First-principles data

Crystal; System; Method; Remark; Result
SiH3SiH2SiH2 adsorbed on the O-precovered (12.1 nm⁻²), Si-terminated (112) surface of tetragonal MoSi2; 1.24 nm² cell; rev-vdW-DF2; "the surface itself rearranges; the layer has a lower arrangement that the search missed; may include a further rebuilding of the surface"; "shortest bond between an Si atom of the adsorbate and an Si atom of the surface 2.38 Å; minimum bond length from adsorbed-species hydrogen to surface silicon 1.83 Å; max. Si-H bond length (adsorbate) 1.56 Å; longest Si-Si bond length in the adsorbate 2.35 Å"
SiH3/C54-TiSi2(111) (Si termination, Cl precoverage 10.3 nm⁻²); 1.36 nm² cell; rev-vdW-DF2; "the surface itself rearranges; the layer rearranges into a lower form than its reference; the layer has a lower arrangement that the search missed; may include a further rebuilding of the surface"; "shortest bond between an Si atom of the adsorbate and an Si atom of the surface 2.40 Å; Si–H bond distance in the adsorbate 1.49 Å"